Computed values

monoclinic (P21/c) ZrO2 with Sr on 3.12% of the cation sites and compensating vacancies on 1.56% of the O sites, clamped to the polar phase's (001) plane at +2% biaxial strain, in its own lowest orientation, one quasi-random Zr31SrO63 cell | r2SCAN+rVV10 | Born effective charge Z* of Sr (average) 2.68 e | Born effective charge Z* of Zr (average) 5.27 e | Born effective charge Z* of O (average) -2.64 e